{"formula": "Fe2Ge", "sg": "Pbcm", "xc": "r2SCAN", "theoretical bandgap energy [eV]": 0.00}
{"formula": "Li2B", "sg": "Cmcm", "xc": "r2SCAN", "width of the hyperbolic energy window [eV]": 0.64, "chroma √(a*² + b*²)": 5, "L*": 74, "red–green coordinate a*": 4, "b*": 2, "lowest plasma energy ħω_p over all polarisations [eV]": 2.57}
{"formula": "cesium titanium bismuth hydride CsTi2Bi2H", "sg": "P4/mmm", "xc": "PBEsol", "phonon-limited TCR at room temperature [% per K]": 0.36}
{"formula": "RbYH4", "sg": "R-3m", "xc": "r2SCAN", "atomic volume [Å3/atom]": 16.8}
{"formula": "BaCoGe2O6", "sg": "Pmmm", "xc": "r2SCAN+U", "atomic volume [Å3/atom]": 11.7}
{"formula": "GaAl2AsS3", "sg": "Cm", "xc": "an independent-particle absorption spectrum (r2SCAN+rVV10, shifted to HSE06's gap)", "589 nm birefringence": 0.064, "real refractive index (589 nm)": 2.54, "theoretical offset of the absorption edge above E_g [eV]": 0.68}
{"formula": "palladium bismuth antimonide Pd2BiSb", "sg": "P-6m2", "xc": "r2SCAN", "ρ [g/cm^3]": 9.99, "cohesive energy per atom [eV atom⁻¹]": 3.45, "DOS at the Fermi level [per eV per atom]": 0.48}
{"formula": "rubidium sodium tantalum oxide RbNaTa2O6", "sg": "R3m", "xc": "LDA", "ρ [g/cm^3]": 7.60}